NiCu2Zn3 in P-3m1, #164, silver-on-copper substitution (Ag(Cu)) (site 3 of 3), 1 in 12 / r2SCAN meta-GGA / density of states within about 0.4 eV of the Fermi level 0.338 states/eV per atom
Sr2Ag4GaSn3 in C222, #21, sodium-on-strontium substitution (Na(Sr)), 1 in 6 / HSE06 hybrid DFT / density of states within about 0.4 eV of the Fermi level 0.421 states/eV per atom
Y2InN in R-3m, #166, carbon-on-nitrogen substitution (C(N)), 1 in 7 / rev-vdW-DF2 / density of states within about 0.4 eV of the Fermi level 0.567 states/eV per atom
Al6N4PSb in Cm, #8 / HSE06 hybrid DFT / density of states within about 0.4 eV of the Fermi level 0.079 states/eV per atom
L12-ordered AgCu3, neutral silver vacancy (V(Ag)), 32-atom cell / WC / density of states within about 0.4 eV of the Fermi level 0.306 states/eV per atom
VCrIr6 in P-6m2, neutral V-on-Ir antisite (site 1 of 2), 24-atom cell / SCAN / density of states within about 0.4 eV of the Fermi level 0.664 states/eV per atom
Ca2Mg3Au2Ga in Cm, #8, neutral gold vacancy (V(Au)) (next to 3 Ca, 1 Ga and 5 Mg), 48-atom cell / vdW-DF-cx / density of states within about 0.4 eV of the Fermi level 0.489 states/eV per atom
Mg3InO in Pm-3m / r²SCAN+D3(BJ) / density of states within about 0.4 eV of the Fermi level 0.282 states/eV per atom
CaZnGe in P31m / DFT (PBEsol) / density of states within about 0.4 eV of the Fermi level 0.156 states/eV per atom
Ti4N5 in I4/m, #87, vanadium-on-titanium substitution, 1 in 16 / DFT (PBEsol) / density of states within about 0.4 eV of the Fermi level 0.256 states/eV per atom
Au3Ag in I4/mmm / HISS / density of states within about 0.4 eV of the Fermi level 0.217 states/eV per atom
Ge3Si4C3 in Cm, neutral Ge vacancy (next to 4 Si), 30-atom cell / r2SCAN meta-GGA / density of states within about 0.4 eV of the Fermi level 0.158 states/eV per atom
CaLa3Se4 in Cmmm, #65, neutral selenium vacancy (V(Se)) (next to 1 Ca and 5 La), 32-atom cell / optPBE-vdW / density of states within about 0.4 eV of the Fermi level 0.607 states/eV per atom
SrSc2FeO6 in R-3, #148, cobalt-on-iron substitution (Co(Fe)), 1 in 4 / BEEF-vdW / density of states within about 0.4 eV of the Fermi level 0.303 states/eV per atom / spin polarisation near the Fermi level -66.52 % / net spin moment of the cell 7 μB / largest spin moment on one atom 1.963 μB
ZrNbCo4 in F-43m / HSE06 hybrid DFT / density of states within about 0.4 eV of the Fermi level 0.583 states/eV per atom / spin polarisation near the Fermi level 37.48 % / largest spin moment on one atom 1.875 μB
W2Ru4IrPt in Amm2, #38 / rev-vdW-DF2 / density of states within about 0.4 eV of the Fermi level 0.585 states/eV per atom
ZrTiSi in P31m, #157, neutral silicon on the titanium site (Si(Ti)), 27-atom cell / r2SCAN meta-GGA / density of states within about 0.4 eV of the Fermi level 0.604 states/eV per atom
Rh2CuSi in Fm-3m, #225, palladium-on-rhodium substitution (Pd(Rh)), 1 in 16 / HSE06 hybrid DFT / density of states within about 0.4 eV of the Fermi level 0.236 states/eV per atom
EuGe2-type BaSi2 / r²SCAN+SOC / density of states within about 0.4 eV of the Fermi level 0.299 states/eV per atom
V2W3CN4 in P3m1, #156, neutral nitrogen vacancy (Vac(N)) (site 3 of 4), 40-atom cell / r²SCAN+SOC / density of states within about 0.4 eV of the Fermi level 0.259 states/eV per atom
Ta2AlC MAX phase in P63/mmc, #194, beryllium-on-aluminum substitution (Be(Al)), 25% Be / WC / density of states within about 0.4 eV of the Fermi level 0.359 states/eV per atom
Co4Cu in I4/mmm, #139, neutral cobalt vacancy (V(Co)) (next to 12 Co), 25-atom cell / r2SCAN meta-GGA / density of states within about 0.4 eV of the Fermi level 0.793 states/eV per atom / spin polarisation near the Fermi level -66.54 % / net spin moment of the cell 35.11 μB / largest spin moment on one atom 1.987 μB
Nb3B2 in P4/mbm, #127 / r2SCAN meta-GGA / density of states within about 0.4 eV of the Fermi level 0.297 states/eV per atom
Ni3AuInBi in P3m1, neutral Ni vacancy (next to 3 Au, 3 Bi, 2 In and 6 Ni), 36-atom cell / HISS / density of states within about 0.4 eV of the Fermi level 0.319 states/eV per atom
Ag5In3 in P3m1, #156, neutral silver vacancy (V(Ag)) (site 4 of 5), 32-atom cell / r²SCAN+rVV10 / density of states within about 0.4 eV of the Fermi level 0.314 states/eV per atom
Pd20Te7 in R-3 / r2SCAN meta-GGA / density of states within about 0.4 eV of the Fermi level 0.424 states/eV per atom
Sc3Co8Sn in P3m1, #156, iron-on-cobalt substitution (Fe(Co)) (site 1 of 4), 1 in 24 / DFT (PBEsol) / density of states within about 0.4 eV of the Fermi level 1.199 states/eV per atom / spin polarisation near the Fermi level -34.75 % / net spin moment of the cell 20.66 μB / largest spin moment on one atom 1.925 μB
V4N3 in I4/mmm, #139 / DFT-LDA / density of states within about 0.4 eV of the Fermi level 0.663 states/eV per atom
Mo3VSe8 in Pmm2, S substituting for Se (site 2 of 4), 12.5% S / rVV10 / density of states within about 0.4 eV of the Fermi level 0.393 states/eV per atom
Y3Si2 in P4/mbm, #127, lanthanum-on-yttrium substitution (La(Y)) (4-fold site), 1 in 18 / r2SCAN meta-GGA / density of states within about 0.4 eV of the Fermi level 0.770 states/eV per atom
Pt3SSe3Te2 in Cm, #8, neutral platinum vacancy (V(Pt)) (next to 5 Se and 1 Te), 27-atom cell / rVV10 (remark: doubtful: the average over energy may be far from the value at the Fermi level itself, and can even change the other way) / density of states within about 0.4 eV of the Fermi level 0.331 states/eV per atom
Sc3NiGa2Al3 in P31m, #157, cadmium-on-gallium substitution (Cd(Ga)), 1 in 6 / HSE06 hybrid DFT / density of states within about 0.4 eV of the Fermi level 0.252 states/eV per atom